First-principles data

Calculations on the (010) face of Ga4Ir2Sr3 in C2/m (4.5 Å thick film) with DFT-PBEsol yield a computed band gap of 0.0 eV.
Calculations on the (001) surface of MgSnGe2O6 in C2/c (8.0 Å film) with DFT-r2SCAN yield a computed band gap of 2.9 eV.
Calculations on a thin film exposing the (11-20) face of LaSi3Ta (~9 Å thick, indexed on the ordered crystal's axes) with rev-vdW-DF2 yield a computed band gap of 0.0 eV.
With DFT-HSE06, we obtain for GePtSnTi6 in P-6 a computed band gap of 0.0 eV.
With PBEsol+D3, we obtain for BiCl6InRb2 in R3 a computed band gap of 2.2 eV.
Calculations on AsMnS4 in C2/m with DFT-r2SCAN yield a computed band gap of 0.0 eV.
Calculations on RbSc5Se8 in C2/m with DFT-HSE06 yield a computed band gap of 2.0 eV.
With r²SCAN-L, we obtain for S2Sc3 in R-3m a computed band gap of 0.0 eV.